Computed values

Formula  System  Functional  Remark  Result
gas-phase dissociation HfCl(OMe)2⁺ → Hf(OMe)2⁺ + Cl  -  ωB97M-V//ωB97X-D3(BJ)  not checked against measurements  energy of dissociation at 0 K 4.84 eV
oxygen vacancy point defect sitting on the 180° wall between polar domains, wall plane (10-10), in ZnO with the wurtzite (B4) structure  the zigzag inversion boundary IDB*, charge 0, one defect per 101 Å² of wall, wall moving held flat  LDA on r2SCAN+rVV10 geometries  not checked against measurements  easier-direction activation barrier for a domain-wall step across the defect 1.508 eV; harder-direction activation barrier for a domain-wall step across the defect 1.547 eV; overall migration barrier of the domain wall past the defect in the easier direction 1.692 eV; overall energy barrier for the domain wall to pass the defect, harder direction 1.693 eV; domain-wall propagation barrier in the absence of the defect, at equal wall area 1.590 eV
gaseous Te(SMe)2⁺  doublet, cation of: bis(methanethiolato)tellurium  ωB97X-D3(BJ)  -  zero-point energy correction 2.156 eV
complexation equilibrium [Zn(H2O)6]²⁺ + C2H2N3⁻ ⇌ [Zn(C2H2N3)(H2O)5]⁺ + H2O in water  ligand, in any protonation state: 1,2,3-triazole  ωB97M-V/SMD//B3LYP-D4 with no outer waters  this method missed its lab check; the method's mean absolute error on like measurements is 8.1 log units  common logarithm of the equilibrium binding constant at 25 °C 8.7; standard reaction Gibbs energy at 25 °C -49.4 kJ/mol